Simulation summary

r2SCAN-D4//ωB97X-D3(BJ) run on gas-phase dissociative electron attachment e⁻ + SiMeI3 → SiI3⁻ + CH3 (remark: not checked against measurements) finished: minimum energy thermochemically required for the reaction at 0 K = 0.24 eV
PBEsol on r2SCAN+rVV10 geometries run on free-standing (001) slab of polar orthorhombic (Pca21) HfO2 with 6 cation layers, P ∥ c, 1×2 supercell of area 52 Å², 2 OH⁻/H⁺ adsorbate pairs on the +/− polar faces, 1 Ca on Hf sites plus 1 V_O, dopants in the first cation layer at the − face (remark: not checked against measurements) finished: solution energy (taking up rock-salt CaO and giving off monoclinic HfO2) = -0.956 eV per Ca
CCSD(T)//ωB97X-D3(BJ) run on gas-phase dissociative ionization e⁻ + RhMeCl2 → RhCl2 + CH3⁺ + 2 e⁻ (remark: not checked against measurements; a ground state's spin is unsure) finished: minimum energy thermochemically required for the reaction at 0 K = 11.86 eV
HSE06+D3(BJ)//r2SCAN+rVV10 run on Pt_2 on clean MgO(100), non-reacted adsorption configuration (remark: the same calculation in r2SCAN+rVV10 missed its lab check) finished: energy of the heaped or upright form less the flat-lying form = 0.28 eV
HSE06 run on S_O defect in a free-standing SnO monolayer (remark: the defect holds the carrier little better than the perfect sheet does; an unsure charge correction; a charge is only barely stable; such values missed their lab check) finished: transition level ε(-/2-) measured from the VBM = 3.61 eV, transition level ε(-/2-) measured down from the CBM = 0.38 eV, charge-state transition energy E(-1/-2) on the absolute vacuum scale = -2.49 eV
r2SCAN+rVV10 run on initially bare InP(110), after adsorbing 5.4 Cl per nm², 1.47 nm² cell (remark: a rebuilt layer, which a real surface needn't reach) finished: mean net atomic charge (Bader) before modification, surface In that gains 1 added Cl neighbours = 0.90 e, ⟨q_Bader⟩ after modification, surface In coordinated by 1 added Cl = 1.13 e, dbb(In–P), mean over intact back bonds, before modification, surface In bonded to 1 added Cl = 2.533 Å, mean d(In–P) of intact back bonds, post-modification, surface In with 1 added Cl = 2.560 Å
r2SCAN+rVV10 on r2SCAN geometries run on Si [Fd-3m], cleavage through a sheet of interstitial F in the (111) plane, 1.95 F per nm² or 1 per 4 primitive cells of the plane, neutral cell, cut between atomic planes 2.36 Å apart (remark: not checked against measurements) finished: change in rigid work of separation per F atom relative to the pure crystal = -2.45 eV, rigid-block cohesive strength estimated at the separation of maximum traction in r2SCAN = 17.9 GPa, relative change in peak traction compared with the pure crystal, estimated at the r2SCAN peak opening = -21.3 %
HSE06 run on m-ZrO2, Si-on-Zr substitution (Si_Zr), charge +1, spin 1/2, about C1 symmetry, nucleus: O with 3 Zr at 2.07 to 2.18 Å and 1 O at 2.38 Å, 2.38 Å from the atom with the most spin finished: Np↑ − Np↓ in the atom's PAW sphere = 0.138 electrons
HSE06-D3(BJ)//r2SCAN+rVV10 run on α-cristobalite SiO2(101) with 4.9 single silanols per nm², reaction O-Hf(MeCp)2(OMe)* + H → O-Hf(MeCp)2* + MeOH (ligand's removal by a hydrogen atom; following O-H* + Hf(MeCp)2Me(OMe) → O-Hf(MeCp)2(OMe)* + CH4; the grafted Hf is bonded to one O of the surface), 1.63 nm² cell (remark: not checked against measurements) finished: reaction energy from separated reactants to separated products = -0.10 eV
LAK on r2SCAN geometries run on amorphous oxide with a metal composition of In:Ga:Zn = 3:1:2, O atom (bonded to 2 Ga and 1 Zn; to 1 In, 2 Ga and 1 Zn without the defect; 2.70 Å from the defect) at an O vacancy (charge +2; the missing O was bonded to 1 In, 1 Ga and 2 Zn; nearest metals Ga at 1.9 Å, In at 2.4 Å, Zn at 2.4 Å, Zn at 2.9 Å and Zn at 3.0 Å) (remark: such values missed their lab check; a learned potential made the glass; includes a lasting rearrangement of the glass) finished: ¹⁷O quadrupole coupling constant (C_Q) = 4.92 MHz
scalar-relativistic Hartree-Fock run on an isolated pair of neutral Ti and Lu atoms, lowest electronic state found, spin-unrestricted (remark: unlike r2SCAN's) finished: number of spin-up minus spin-down electrons with the atoms 1.6 Å apart = 5
PBEsol run on fluorinated anatase TiO2(001), with 4.7 terminal F per nm², band of the Ti-F stretch of F bonded to Ti (6 modes per cell), 1.3 nm² surface cell (remark: not checked against measurements; the real surface's full reconstruction is left out) finished: IIR per cell (E ⊥ surface) = 190 km/mol
transition-state theory on rev-vdW-DF2//r2SCAN+rVV10 run on amorphous Al2O3 with 7.2 OH per 100 Å² of surface, reaction C3H7Cl2OSi* + H* → C3H8Cl2OSi at a full inhibitor layer of trichloro(propyl)silane (bound by Si(nPr)Cl3 + H* → SiC3H7Cl2* + HCl; 2.7 per nm²), surface cell area 1.11 nm² (remark: r2SCAN+rVV10 missed its lab check on layers' densities and losses; one patch of a glass that a learned potential made; the slab has a lower form) finished: Arrhenius activation energy for the forward reaction (250 °C) = 0.58 eV, log10 k_fwd (k_fwd in s⁻¹) at 250 °C = 6.8, log10 of the rate constant of the reverse reaction in s⁻¹ at 250 °C = 12.8, Ea for desorption of the gaseous product (Arrhenius, 250 °C) = 0.82 eV, log10 k in s⁻¹ for the product desorption step at 250 °C = 10.5
r2SCAN+rVV10//rev-vdW-DF2 run on splitting of cyclo[CH(SiH)CHCHCHCH] into cyclo[CH(Si)CHCHCHCH] and atomic hydrogen on silicon-terminated tetragonal MoSi2(112) (all species adsorbed) (remark: the same calculation in rev-vdW-DF2 missed its lab check; the surface itself rearranges; the barrier may be too low, as DFT didn't follow the whole path) finished: energy barrier for the surface reaction from the adsorbed initial state = 0.73 eV
r2SCAN+rVV10 run on hydrogenated a-SiC containing 42 atom % H (Si40C44H60 supercell), reaction Si-C + HF → Si-F + H-C of one molecule with one Si-C bond, at one 1.91 Å bond picked for a low product, with the attacked Si bonded to 1 H and 3 C, and the leaving C to 1 H and 3 Si at angles of 101°, 103° and 131° to the bond (remark: the glass is a bond-switching model) finished: calculated supercell bandgap at the Γ point prior to insertion of the molecule = 3.07 eV, calculated reactant-state energy gap of the cell at the Gamma point (molecule alongside) = 3.10 eV, calculated Eg(Γ) at the transition state = 3.05 eV, calculated Γ-point band gap of the product supercell = 3.07 eV
LAK on r2SCAN geometries run on low-density non-crystalline InGaZnO4 (mass density 5.53 g/cm³), Ga atom (bonded to 4 O at 1.83 to 1.86 Å), pristine, quenched model 3 (remark: such values missed their lab check; a learned potential made the glass) finished: gallium-71 quadrupolar coupling C_Q = 16.3 MHz
r2SCAN+rVV10 run on w-ZnO:Mg with Mg at 58.3% of cation sites, zero stress, single Mg28Zn20O48 SQS, homogeneous polarization switching via the nonpolar h-BN-like phase finished: V‡ per cation site = 22.80 Å³, transition-state c/a ratio = 1.387, calculated band gap (at the transition state) = 2.73 eV
LAK run on C11b Ti2Pd, r2SCAN-relaxed structure finished: ballistic conductance per unit area across the (001) plane = 0.558 ×10¹⁵ S/m², ballistic conductance per unit area across the (100) plane = 0.732 ×10¹⁵ S/m², ballistic conductance per unit area across the (110) plane = 0.725 ×10¹⁵ S/m², ballistic conductance per unit area across the (101) plane = 0.714 ×10¹⁵ S/m², ballistic conductance per unit area across the (111) plane = 0.719 ×10¹⁵ S/m²
rev-vdW-DF2 run on the reaction TiH* → Ti* + H* on N/Ti-terminated TiN(100) (remark: this method puts whole depositions too far uphill) finished: reaction energy E_rxn, non-interacting separate adsorbates = 0.85 eV
optB88-vdW//rev-vdW-DF2 run on IrF2 on Ir(211) (remark: the same calculation in rev-vdW-DF2 missed its lab check; some starts fell apart, so it may be short-lived) finished: formation energy (reference species: Ir(s), HF(g), H2(g)) = 0.06 eV
r2SCAN run on interstitial Co solute atom in hydrogen-containing amorphous silicon nitride (SiN:H, 20% H), averaged over cells with only the lowest-energy site of each counted (remark: not checked against measurements; the glass is a bond-switching model) finished: transition level ε(+/0) measured from the VBM = 2.01 eV, transition level ε(0/-) measured from the VBM = 2.15 eV
binary-encounter-Bethe (BEB) theory on Hartree-Fock orbitals with an ωB97M-V threshold run on gaseous butyrolactone, name: γ-butyrolactone (remark: not checked against measurements) finished: total electron impact ionisation cross-section at 100 eV = 10.9 Å², total electron impact ionisation cross-section at 200 eV = 9.12 Å², total electron impact ionisation cross-section at 500 eV = 5.58 Å², total electron impact ionisation cross-section at 1000 eV = 3.44 Å²
r2SCAN with spin–orbit coupling + Boltzmann transport with a constant mean free path run on HfCoAs [Pnma], r2SCAN-optimized geometry with lattice parameters b < a < c (remark: the same calculation in r2SCAN missed its lab check; its Fermi surface is small, so slight doping could change this greatly) finished: 295 K Hall concentration (unsigned, from the mean Hall coefficient) = 0.221 ×10²² cm⁻³, carrier Hall mobility normalised to a mean free path of 1 nm at 295 K = 1.42 cm2/V·s
transition-state theory on rev-vdW-DF2//r2SCAN+rVV10 run on pristine Cu(111), reaction Ru(tmm)(CO)3 → Ru(tmm)(CO)2* + CO* (Ru(tmm)(CO)3 = tricarbonyl(trimethylenemethane)ruthenium) at a full inhibitor layer of methanethiol (bound by MeSH → CH3S* + ½ H2; 6.1 per nm²), less one molecule per cell,, lateral cell area 1.48 nm², under 10 Pa of gas (remark: not checked against measurements; a spectator ligand has slipped on or left its metal; an unconfirmed saddle; the inhibitors move aside, over an unknown barrier; the product can fall back, so it assumes a further step that takes 1 s; the top may be a constrained point on the way into the layer; with estimated vibrations) finished: log10 of the net rate per site in s⁻¹ at 150 °C, for this reaction in the absence of competing ones = -25.7, log10 of the net rate per site in s⁻¹ at 250 °C, for this reaction in the absence of competing ones = -23.3, log10 of the net rate per site in s⁻¹ at 350 °C, for this reaction in the absence of competing ones = -21.7